Calculated properties

HfPdAs (P-62m, No. 189) | r²SCAN-L | density of states within about 0.2 eV of the Fermi energy: 0.621 states/eV per atom
MoAl4 (I4/m), (101) surface, 12.4 Å film | r²SCAN+SOC | density of states within about 0.2 eV of the Fermi energy: 0.488 states/eV per atom
Co3Ni2 (R-3m), (10-11) surface, 4.2 Å film | DFT-r2SCAN | density of states within about 0.2 eV of the Fermi energy: 0.808 states/eV per atom | spin polarisation in the vicinity of the Fermi level: -64.63 % | largest local magnetic moment (spin contribution): 2.031 Bohr magnetons
Ti4Mo (I4/m, No. 87) | r²SCAN+rVV10 | density of states within about 0.2 eV of the Fermi energy: 1.488 states/eV per atom
CrP4 (C2/c, No. 15), (001) surface plane, t_film = 5.3 Å | DFT-r2SCAN | density of states within about 0.2 eV of the Fermi energy: 0.558 states/eV per atom
Mg2PtPd3 (Cmmm, No. 65) | optPBE-vdW | density of states within about 0.2 eV of the Fermi energy: 0.450 states/eV per atom
PtNi2 (C2/m, No. 12) | DFT-HSE06 (remark: doubtful: the run may have ended in a false, metastable or unconverged electronic or spin state) | density of states within about 0.2 eV of the Fermi energy: 0.361 states/eV per atom | spin polarisation in the vicinity of the Fermi level: -48.59 % | largest local magnetic moment (spin contribution): 1.207 Bohr magnetons
Mg3Pd4Al2 (P-3m1, No. 164), (10-11) surface plane, t_film = 10.3 Å | DFT-r2SCAN | density of states within about 0.2 eV of the Fermi energy: 0.376 states/eV per atom